Calculated properties

| formula | space group | system | method | result |
|---|---|---|---|---|
| SnGeSi2O8 | P2/m | neutral oxygen vacancy defect (v_O) (next to 2 Si), 48-atom cell, from the pure elements | MACE-MPA-0 (machine-learned potential) | defect formation energy 4.38 eV |
| BaSrIrO4 | Cmcm | - | MS0 | density of states within about 0.4 eV of the Fermi level 0.444 states/eV per atom |
| Nb10Ge7 | P-31m | - | DFT (PBEsol) | density of states within about 0.4 eV of the Fermi level 0.523 states/eV per atom |
| AlB2-type GdB2 | - | - | HSE06 hybrid DFT | density of states within about 0.2 eV of the Fermi level 0.317 states/eV per atom; spin polarisation near the Fermi level -34.75 %; largest spin moment on one atom 7.194 μB |